Calculated properties

According to r2SCAN+rVV10, the reaction Si-H + HBr → Si-Br + H2 of one molecule with one Si-H bond in hydrogenated a-Si containing 10 atomic percent hydrogen (represented by H12Si108) (at one 1.49 Å bond picked for a low transition state, with the attacked Si bonded to H at 1.49, Si at 2.37, Si at 2.42 and Si at 2.48 Å, and the leaving H to 1 Si) (remark: a learned potential made the glass; other bonds change too; some cells of the glass have a lower form; the highest of 3 saddles; a higher saddle may lie on the way; the gap nearly closes, so one determinant may be unreliable) has a zero-point correction to the transition-state energy (relative to the free gas and the empty glass) of -0.01 eV.
At the PBEsol on r2SCAN+rVV10 geometries level, a free-standing Hf0.5Zr0.5O2 slab (parent phase: monoclinic P21/c, orientation: (111), cation layers: 6) (Hf and Zr in alternate planes, bare, doped with 1 La for Hf and 1 interstitial H per 49 Å² cell, dopants in the second cation layer) (remark: not checked against measurements) shows a solution energy (taking up hexagonal La2O3 and H2O and giving off monoclinic HfO2) of -0.150 eV per La and a change on doping in the vacuum-level step (face near the dopants minus far face) of -0.02 eV.
According to r2SCAN+rVV10, a loss peak (mostly the O-H stretch of OH bonded to Hf; the lower in wavenumber of 2 such) in the infrared difference spectrum (after less before, reacting groups only, field normal to the surface, 20 cm-1 line width) of the step Hf-O-H* + SiMe3(NMe2) → Hf-O-SiMe3* + HNMe2 (earlier: HfCl4 binds at O-H and loses Cl as HCl, then H2O replaces the grafted group's Cl with OH, releasing HCl (three times)) on Q³ α-cristobalite SiO2(101) surface (4.9 SiOH nm⁻²) (1.6 nm² cell) (remark: such values missed their lab check in r2SCAN+rVV10; the product may have lower forms) has a harmonic wavenumber of 3803 cm-1.
At the rev-vdW-DF2 level, SiHCH2CHCH2 adsorbed on the (010) surface of NiSi with mixed Ni/Si termination (lattice parameters b < a < c) shows a net Bader charge on the adsorbate of -0.99 e, a work function change on adsorption (one adsorbate per 1.16 nm²) of -0.38 eV and a highest harmonic wavenumber of the adsorbate of 2978 cm-1.